Calculated properties

- Cs4Au2AsSb (Amm2), Si substituting for Sb, 1 in 4: DFT (r2SCAN) cell parameter a 7.032 angstrom, b lattice parameter 11.35 angstrom, c lattice constant 7.873 angstrom, ⟨dNN⟩ (dopant site, 2-fold coordination) 2.404 angstrom, change in cell volume per atom -1.218 %
- Co5Pt4Ni4 (I4/m), (100) surface, 9.2 Å film: DFT (r2SCAN) work function 4.79 eV